Q: What does hybrid DFT (HSE06) give for the (11-20) facet of Bi1 Ca2 Sb1 [R3m, no. 160] (7.3 Å film)?
A: The ionization energy is 3.9 eV.